NiPt3Si4 (Pm), (111) surface, no spin
functional: r2SCAN
specific surface energy: 1.40 J/m^2

TaMo5HTe8 (P-1), (101) surface
functional: r2SCAN
specific surface energy: 0.41 J/m^2

pyrochlore Ca2Ru2O7(110)
functional: r2SCAN+rVV10
specific surface energy: 1.54 J/m^2

ErScNi (Pmc21), (010) surface, no spin
functional: r2SCAN
specific surface energy: 1.18 J/m^2

CoWTe4(012) (Pmn21, no. 31)
functional: r2SCAN
specific surface energy: 0.12 J/m^2

BaLaAlO4 (P212121), (001) surface
functional: r2SCAN
specific surface energy: 1.09 J/m^2

Ti6C5N2(0001) (P-3m1, no. 164)
functional: r2SCAN+rVV10
specific surface energy: 1.33 J/m^2

LiAl5Te8(010) (C2, no. 5)
functional: r2SCAN+rVV10
specific surface energy: 0.49 J/m^2

Dy12TiSi11O41(310) (Cm, no. 8)
functional: r2SCAN
specific surface energy: 1.18 J/m^2

Ti3TaIr2O(331) (Fd-3m, no. 227)
functional: r2SCAN
specific surface energy: 2.47 J/m^2

Li2V4O11(100) (C2/m, no. 12)
functional: r2SCAN+U+rVV10
specific surface energy: 0.30 J/m^2

TaGa(112) (Cmcm, no. 63)
functional: r2SCAN
specific surface energy: 2.08 J/m^2

RbFe(CO3)2(02-27) (R3, no. 146)
functional: r2SCAN+U+rVV10
specific surface energy: 0.50 J/m^2

ThRu2Si2 (Fddd), (101) surface
functional: r2SCAN
specific surface energy: 1.55 J/m^2

Ca3AlN3(001) (P21/c, no. 14)
functional: r2SCAN+rVV10
specific surface energy: 1.24 J/m^2

BaBe3O4(10-11) (P6322, no. 182)
functional: r2SCAN
specific surface energy: 1.20 J/m^2